First-principles data

## H2PO4⁻-assisted hydrolysis of the Si–N bond in Si(OH)3-NH2 (a silicon nitride cluster model) in aqueous solution, 3 extra explicit H2O, [etchant] = 1 M, associative alternative to the lowest pathway found
r²SCAN-D4/SMD//B3LYP-D4 results
remark: this method missed its lab check; ωB97M-V's Si-N barriers are far below those from measured etch rates
Gibbs free energy barrier at 25 °C (largest rise from the reactants or any preceding minimum): 52.5 kJ/mol

## the aqueous cleavage of the Si-Si bond of SiH2(OH)-SiH2BH3⁻ (a cluster model of boron-doped silicon) by F⁻, 3 further explicit waters, etchant at 1 mol/L, an alternative to the lowest path found, associative path
ωB97M-V/C-PCM//B3LYP-D4 results
remark: this method missed its lab check; rough, as a constrained structure stands in for a saddle; continuum solvation is poor at so high a charge
Gibbs free energy barrier at 25 °C (largest rise from the reactants or any preceding minimum): 128.1 kJ/mol

## the aqueous oxidation of the Si-H bond of Si(SiH3)2(OH)-H (a cluster model of silicon) by peracetic acid, 3 further explicit waters, etchant at 1 mol/L, multistep oxidation
r²SCAN-D4/SMD//B3LYP-D4 results
remark: this method missed its lab check
Gibbs free energy barrier at 25 °C (largest rise from the reactants or any preceding minimum): 73.7 kJ/mol
base-10 logarithm of the per-bond Eyring rate in s⁻¹ at 25 °C and an etchant concentration of 1 mol L⁻¹: -0.1

## aqueous-phase scission by HCl of the In–N linkage in the [In(OH)3–NH2]⁻ cluster representing InN in basic solution, route starting with metal binding of the new group, in 1 M pre-associated etchant with 3 extra explicit solvent waters
ωB97M-V/C-PCM//B3LYP-D4 results
remark: this method missed its lab check; the metal has fewer neighbors than in many solids, so may react far more easily than its film; the metal may hold too few waters; ωB97M-V's barriers on metals are below measured ones
Gibbs free energy barrier at 25 °C (largest rise from the reactants or any preceding minimum): 38.0 kJ/mol
log10(k_Eyring/s⁻¹) per bond at 25 °C with 1 mol/L pre-associated etchant: 6.1

## Si-Si bond cleavage in Si(SiH3)3-SiH3 (a cluster model of silicon) by HF2⁻ in aqueous solution, 3 extra explicit H2O, [etchant] = 1 M, associative alternative to the lowest pathway found
ωB97M-V/C-PCM//B3LYP-D4 results
remark: this method missed its lab check
Gibbs free energy barrier at 25 °C (largest rise from the reactants or any preceding minimum): 138.3 kJ/mol

## Si–N bond cleavage by HF together with H3O⁺ in the silicon nitride cluster model Si(OH)3-NHSi(OH)3 in aqueous solution, with 3 extra water molecules treated explicitly, 1 mol L⁻¹ preassembled etchant, via an associative pathway
ωB97M-V/SMD//B3LYP-D4 results
remark: this method missed its lab check; ωB97M-V's Si-N barriers are far below those from measured etch rates
Gibbs free energy barrier at 25 °C (largest rise from the reactants or any preceding minimum): 23.6 kJ/mol
log10(k_Eyring/s⁻¹) per bond at 25 °C with 1 mol/L pre-associated etchant: 8.7

## NH2O⁻-induced Si–C bond scission in SiF3–CH3 (low-k OSG cluster model) in aqueous solution, plus 3 explicit H2O, etchant conc. 1 M, proceeding associatively
ωB97M-V/C-PCM//B3LYP-D4 results
remark: this method missed its lab check
Gibbs free energy barrier at 25 °C (largest rise from the reactants or any preceding minimum): 139.5 kJ/mol
base-10 logarithm of the per-bond Eyring rate in s⁻¹ at 25 °C and an etchant concentration of 1 mol L⁻¹: -11.7

## H3O⁺-assisted cleavage of the Si-N bond in SiH2(NH2)-NHSiH3 (a model cluster for hydrogen-rich silicon nitride or polysilazane) by aqueous HF, with 3 extra water molecules treated explicitly, 1 mol L⁻¹ preassembled etchant, via an associative pathway
ωB97M-V/C-PCM//B3LYP-D4 results
remark: this method missed its lab check; probably overstates the barrier, as another protonated group would leave first; ωB97M-V's Si-N barriers are far below those from measured etch rates
Gibbs free energy barrier at 25 °C (largest rise from the reactants or any preceding minimum): 23.1 kJ/mol
log10(k_Eyring/s⁻¹) per bond at 25 °C with 1 mol/L pre-associated etchant: 8.7

## the aqueous cleavage of the Si-C bond of SiF3-CH(SiH3)2 (a cluster model of SiC or SiCO) by HF, 3 further explicit waters, etchant at 1 mol/L, an alternative to the lowest path found, associative path
DLPNO-CCSD(T)/CBS//B3LYP-D4 plus ωB97M-V/SMD solvation results
remark: this method missed its lab check
Gibbs free energy barrier at 25 °C (largest rise from the reactants or any preceding minimum): 165.7 kJ/mol

## the aqueous cleavage of the P-O bond of [P(O)(OH)2-OP(O)2(OH)]⁻ by water, 3 further explicit waters, in pure water, an alternative to the lowest path found, dissociative path
r²SCAN-D4/SMD//B3LYP-D4 results
remark: this method missed its lab check; rough, as a constrained structure stands in for a saddle
Gibbs free energy barrier at 25 °C (largest rise from the reactants or any preceding minimum): 119.5 kJ/mol

## Si-N bond breaking by HF (aqueous, SiO_xN_y cluster model Si(OSiH3)2(NH2)-NHSiH3), 3 additional explicit water molecules, 1 M etchant, associative mechanism, second alternative to the lowest pathway found
PBE0-D3(BJ)/SMD//B3LYP-D4 results
remark: this method missed its lab check; ωB97M-V's Si-N barriers are far below those from measured etch rates
Gibbs free energy barrier at 25 °C (largest rise from the reactants or any preceding minimum): 66.7 kJ/mol

## the aqueous cleavage of the Si-C bond of SiF3-CH3 (a cluster model of a low-k organosilicate) by H3PO4, 3 further explicit waters, etchant at 1 mol/L, associative path
PBE0-D3(BJ)/SMD//B3LYP-D4 results
remark: this method missed its lab check
Gibbs free energy barrier at 25 °C (largest rise from the reactants or any preceding minimum): 154.4 kJ/mol
base-10 logarithm of the per-bond Eyring rate in s⁻¹ at 25 °C and an etchant concentration of 1 mol L⁻¹: -14.3

## Si–N bond-breaking reaction between H3PO4 and Si(NH2)2(OH)-NHSiH3 (silicon nitride in the cluster approximation) under aqueous conditions, 3 extra explicit H2O, [etchant] = 1 M, associative alternative to the lowest pathway found
PBE0-D3(BJ)/SMD//B3LYP-D4 results
remark: this method missed its lab check; ωB97M-V's Si-N barriers are far below those from measured etch rates
Gibbs free energy barrier at 25 °C (largest rise from the reactants or any preceding minimum): 51.1 kJ/mol

## Si–N bond-breaking reaction between NH3 and Si(NH2)3-N(SiH3)2 (silicon nitride in the cluster approximation) under aqueous conditions, plus 3 explicit H2O, etchant conc. 1 M, proceeding associatively
PBE0-D3(BJ)/SMD//B3LYP-D4 results
remark: this method missed its lab check; ωB97M-V's Si-N barriers are far below those from measured etch rates
Gibbs free energy barrier at 25 °C (largest rise from the reactants or any preceding minimum): 113.6 kJ/mol
base-10 logarithm of the per-bond Eyring rate in s⁻¹ at 25 °C and an etchant concentration of 1 mol L⁻¹: -7.1

## Si(OSiH3)3-H + NH3(aq) (Si–H cleavage, Si native oxide cluster model), plus 3 explicit H2O, etchant conc. 1 M, proceeding associatively
PBE0-D3(BJ)/SMD//B3LYP-D4 results
remark: this method missed its lab check
Gibbs free energy barrier at 25 °C (largest rise from the reactants or any preceding minimum): 127.8 kJ/mol
base-10 logarithm of the per-bond Eyring rate in s⁻¹ at 25 °C and an etchant concentration of 1 mol L⁻¹: -9.6

## aqueous cleavage of the Si-H bond of Si(OSiH3)3-H (a cluster model of silicon's native oxide) by acid hydrolysis with H3O⁺, plus 3 explicit H2O, etchant conc. 1 M, proceeding associatively
ωB97M-V/C-PCM//B3LYP-D4 results
remark: this method missed its lab check; probably too high, as the hydronium must stay beside the bond
Gibbs free energy barrier at 25 °C (largest rise from the reactants or any preceding minimum): 151.8 kJ/mol
base-10 logarithm of the per-bond Eyring rate in s⁻¹ at 25 °C and an etchant concentration of 1 mol L⁻¹: -13.8

## wet-etch step in which aqueous F⁻ breaks the Ge-Si bond of the SiGe cluster model GeH(SiH3)2-SiH3, direct reaction in 1 M etchant without forming an adduct, 3 extra explicit solvent waters
LC-ωPBE-D3(BJ)/SMD//B3LYP-D4 results
remark: this method missed its lab check; ωB97M-V's barriers for Ge and SiGe are far above those from measured etch rates
Gibbs free energy barrier at 25 °C (largest rise from the reactants or any preceding minimum): 193.1 kJ/mol
base-10 logarithm of the per-bond Eyring rate in s⁻¹ at 25 °C and an etchant concentration of 1 mol L⁻¹: -21.0

## aqueous hydrolysis of the silicon–nitrogen bond by H2O in silicon nitride modeled as the Si(OH)3-NHSiH3 cluster, associative mechanism, in pure water, 3 extra water molecules treated explicitly
DLPNO-CCSD(T)/CBS//B3LYP-D4 plus ωB97M-V/SMD solvation results
remark: this method missed its lab check; ωB97M-V's Si-N barriers are far below those from measured etch rates
Gibbs free energy barrier at 25 °C (largest rise from the reactants or any preceding minimum): 98.4 kJ/mol
log10 of the pseudo-first-order Eyring rate constant per bond in s⁻¹ at 25 °C in pure water: -4.4

## the aqueous cleavage of the Hf-O bond of Hf(OH)2F-OHf(OH)3 (a cluster model of HfO2) by H2O2 (keeping its O-O bond), 3 further explicit waters, etchant at 1 mol/L, a path on which the metal first binds the new group
ωB97M-V/SMD//B3LYP-D4 results
remark: this method missed its lab check; the metal has fewer neighbors than in many solids, so may react far more easily than its film; the metal may hold too few waters; ωB97M-V's barriers on metals are below measured ones; forms with a further bridge, which can be much lower, were left out
Gibbs free energy barrier at 25 °C (largest rise from the reactants or any preceding minimum): 57.6 kJ/mol
base-10 logarithm of the per-bond Eyring rate in s⁻¹ at 25 °C and an etchant concentration of 1 mol L⁻¹: 2.7

## the aqueous cleavage of the Si-N bond of Si(NH2)2(OH)-NHSiH3 (a cluster model of silicon nitride) by NH3, 3 further explicit waters, etchant at 1 mol/L, an alternative to the lowest path found, associative path
LC-ωPBE-D3(BJ)/SMD//B3LYP-D4 results
remark: this method missed its lab check; ωB97M-V's Si-N barriers are far below those from measured etch rates
Gibbs free energy barrier at 25 °C (largest rise from the reactants or any preceding minimum): 96.4 kJ/mol

## aqueous oxidation of the Si-Si bond of SiF2-Si on an edge of a ten-atom cage cut from silicon and capped with H, as on a (100) face (a cluster model of silicon) by peracetic acid, stepwise oxidative pathway, 1 M etchant, 3 added explicit waters
r²SCAN-D4/SMD//B3LYP-D4 results
remark: this method missed its lab check
Gibbs free energy barrier at 25 °C (largest rise from the reactants or any preceding minimum): 30.1 kJ/mol
base-10 logarithm of the per-bond Eyring rate in s⁻¹ at 25 °C and an etchant concentration of 1 mol L⁻¹: 7.5

## aqueous-phase reaction of H2O with the hydrogen-terminated Si10 cage that cleaves the SiH2-Si bond at an edge site representing the (100) surface, model with 3 extra explicit waters, reacting directly in pure water without forming an adduct
ωB97M-V/C-PCM//B3LYP-D4 results
remark: this method missed its lab check; rough, as its top isn't a saddle
Gibbs free energy barrier at 25 °C (largest rise from the reactants or any preceding minimum): 133.6 kJ/mol
log10 of the pseudo-first-order Eyring rate constant per bond in s⁻¹ at 25 °C in pure water: -10.6

## aqueous cleavage of the Si-N bond of Si(OH)2-NH in the ring Si(OH)2NH(SiH2NH)2 (a cluster model of silicon nitride) by F⁻, plus 3 explicit H2O, etchant conc. 1 M, proceeding associatively
ωB97M-V/C-PCM//B3LYP-D4 results
remark: this method missed its lab check; ωB97M-V's Si-N barriers are far below those from measured etch rates
Gibbs free energy barrier at 25 °C (largest rise from the reactants or any preceding minimum): 63.7 kJ/mol
base-10 logarithm of the per-bond Eyring rate in s⁻¹ at 25 °C and an etchant concentration of 1 mol L⁻¹: 1.6

## Si–N bond-breaking reaction between H3PO4 and Si(NH2)3-N(SiH3)2 (silicon nitride in the cluster approximation) under aqueous conditions, plus 3 explicit H2O, etchant conc. 1 M, proceeding associatively
ωB97M-V/C-PCM//B3LYP-D4 results
remark: this method missed its lab check; probably overstates the barrier, as another protonated group would leave first; ωB97M-V's Si-N barriers are far below those from measured etch rates
Gibbs free energy barrier at 25 °C (largest rise from the reactants or any preceding minimum): 77.3 kJ/mol
base-10 logarithm of the per-bond Eyring rate in s⁻¹ at 25 °C and an etchant concentration of 1 mol L⁻¹: -0.7

## aqueous-phase Ge–O bond-breaking reaction between H3PO4 and Ge(OH)3-OH, plus 3 explicit H2O, etchant conc. 1 M, proceeding associatively
r²SCAN-D4/SMD//B3LYP-D4 results
remark: this method missed its lab check
Gibbs free energy barrier at 25 °C (largest rise from the reactants or any preceding minimum): 23.3 kJ/mol
base-10 logarithm of the per-bond Eyring rate in s⁻¹ at 25 °C and an etchant concentration of 1 mol L⁻¹: 8.7

## H2O2-mediated Si–Si oxidation in water at the SiF2-Si edge unit of a Si(100) cluster model (ten-atom Si cage, dangling bonds saturated with hydrogen), stepwise oxidative pathway, 1 M etchant, 3 added explicit waters
ωB97M-V/SMD//B3LYP-D4 results
remark: this method missed its lab check
Gibbs free energy barrier at 25 °C (largest rise from the reactants or any preceding minimum): 57.7 kJ/mol
base-10 logarithm of the per-bond Eyring rate in s⁻¹ at 25 °C and an etchant concentration of 1 mol L⁻¹: 2.7
log_10 of the per-bond second-order Eyring rate constant (M⁻¹ s⁻¹) at 25 °C in the dilute limit: 2.7

## aqueous oxidation of the Si-H bond of Si(OSiH3)(SiH3)(OH)-H (a cluster model of silicon with oxygen) by H2O2, extra explicit H2O: 3, etchant: 1 mol/L, path: alternative to lowest found, mechanism: multistep oxidation
PBE0-D3(BJ)/SMD//B3LYP-D4 results
remark: this method missed its lab check
Gibbs free energy barrier at 25 °C (largest rise from the reactants or any preceding minimum): 105.3 kJ/mol

## aqueous cleavage of the B-O bond of [B(OH)3-OSiH3]⁻ (a cluster model of borosilicate glass) by acid hydrolysis with H3O⁺, dissociative reaction path, 1 M etchant, 3 added explicit waters
ωB97M-V/C-PCM//B3LYP-D4 results
remark: this method missed its lab check
Gibbs free energy barrier at 25 °C (largest rise from the reactants or any preceding minimum): 36.2 kJ/mol
base-10 logarithm of the per-bond Eyring rate in s⁻¹ at 25 °C and an etchant concentration of 1 mol L⁻¹: 6.5

## HF-induced Si–N bond breaking in water at the Si(NH2)-NH vertex of a Si4(NH)6 cage that represents silicon nitride and carries H at its remaining vertices, direct reaction in 1 M etchant without forming an adduct, 3 extra explicit solvent waters
ωB97M-V/C-PCM//B3LYP-D4 results
remark: this method missed its lab check; ωB97M-V's Si-N barriers are far below those from measured etch rates
Gibbs free energy barrier at 25 °C (largest rise from the reactants or any preceding minimum): 29.3 kJ/mol
base-10 logarithm of the per-bond Eyring rate in s⁻¹ at 25 °C and an etchant concentration of 1 mol L⁻¹: 7.7

## Si–Si scission by HF2⁻(aq) at SiH-Si in a Si(111) cluster model (corner site, H-terminated Si10 cage), plus 3 explicit H2O, etchant conc. 1 M, proceeding associatively
r²SCAN-D4/SMD//B3LYP-D4 results
remark: this method missed its lab check; a lower path may exist
Gibbs free energy barrier at 25 °C (largest rise from the reactants or any preceding minimum): 119.2 kJ/mol
base-10 logarithm of the per-bond Eyring rate in s⁻¹ at 25 °C and an etchant concentration of 1 mol L⁻¹: -8.1

## wet-etch step in which aqueous F⁻ breaks the In-N bond of the InN cluster model In(OH)2(H2O)-NHIn(OH)2(H2O), plus 3 explicit H2O, etchant conc. 1 M, route beginning with attachment of the incoming group to the metal
ωB97M-V/SMD//B3LYP-D4 results
remark: this method missed its lab check; the metal has fewer neighbors than in many solids, so may react far more easily than its film; the metal may hold too few waters; ωB97M-V's barriers on metals are below measured ones; forms with a further bridge, which can be much lower, were left out
Gibbs free energy barrier at 25 °C (largest rise from the reactants or any preceding minimum): 71.2 kJ/mol
base-10 logarithm of the per-bond Eyring rate in s⁻¹ at 25 °C and an etchant concentration of 1 mol L⁻¹: 0.3

## Si–O bond-breaking reaction of water with Si(OH)3-OSi(OH)3 (a cluster mimicking SiO2) promoted by aqueous ethane-1,2-diamine, plus 3 explicit H2O, etchant conc. 1 M, proceeding associatively
LC-ωPBE-D3(BJ)/SMD//B3LYP-D4 results
remark: this method missed its lab check
Gibbs free energy barrier at 25 °C (largest rise from the reactants or any preceding minimum): 45.5 kJ/mol
base-10 logarithm of the per-bond Eyring rate in s⁻¹ at 25 °C and an etchant concentration of 1 mol L⁻¹: 4.8